Calculated properties

Calculations on ScLuO3 in P3m1, no. 156 with PBEsol yield an isotropic shear modulus μ (Hill approximation) of 39.17 GPa, a Young's modulus E in the Hill approximation of 109.2 GPa, an elastic tensor component C11 of 288.1 GPa, an elastic tensor component C12 of 171.1 GPa, an elastic tensor component C13 of 117.4 GPa and an elastic tensor component C33 of 202.4 GPa.
Calculations on HfZrTi2S8 in P3m1, no. 156 with PET-MAD-S 1.6+D3(BJ) (machine-learned potential) yield a cell volume per atom of 20.8 Å³/atom.
With PBE, we obtain for ReO3-type aluminum trifluoride a wavenumber of the lowest-lying optical phonon at the Brillouin zone centre (negative if imaginary) of 216.7 cm⁻¹, an average electronic part of the relative permittivity of 1.895, a static refractive index n(0) averaged over directions of 1.376 and a birefringence (n_e − n_o) of 0.000. As measured, AlF3 (R-3c) has a refractive index of 1.385.
With PBEsol, we obtain for CuAlCr4S8 in F-43m (-1% biaxial strain in the (111) plane) (remark: doubtful) an average DOS within approximately ±0.4 eV of the Fermi level of 0.148 states/eV per atom and a spin polarization around the Fermi energy of 26.58 %.
With WC, we obtain for W2MoO9 in Cmmm, no. 65 a cell volume per atom of 15.0 Å³/atom.
With EAM (force field), we obtain for TiTaAg2 in P4/mmm, no. 123 (remark: doubtful: it relaxed to a cell whose proportions differ from the given one's by over 8%) an elastic tensor component C11 of 255.2 GPa, an elastic tensor component C12 of 52.98 GPa, an elastic tensor component C13 of 99.83 GPa, an elastic tensor component C33 of 161.9 GPa and an elastic tensor component C44 of 44.04 GPa.
With r²SCAN, we obtain for AlCo in Pm-3m (on the lattice of HfCo) an average DOS within approximately ±0.2 eV of the Fermi level of 1.005 states/eV per atom, a Fermi velocity averaged over the Fermi surface of 3.427 10⁵ m/s, a spin polarization around the Fermi energy of -67.11 % and a largest single-site spin moment (m_max) of 1.363 μB.
With HSEsol, we obtain for Mg2ZrTiS6 in R3, no. 146 (uniaxial ε_[11-20] = -3%, ε_⊥ = 0) a computed min. direct gap of 2.172 eV.
With r²SCAN, we obtain for barium sulphide (BaS) in Pm-3m, no. 221 a ΔE relative to the B1 phase of 189.7 meV/atom.
With WC, we obtain for Na2HgO2 in I4/mmm, no. 139 (+1.6% biaxial strain parallel to (001)) an electron band mass of 0.55 m0.
With PBE, we obtain for Pd3AuCuSn in P3m1 a ρλ product along [001] of 14.60 10⁻¹⁶ Ω m².
With rigid-ion Morse (force field), we obtain for Si2GeO6 in C2, no. 5 a cell volume per atom of 13.7 Å³/atom.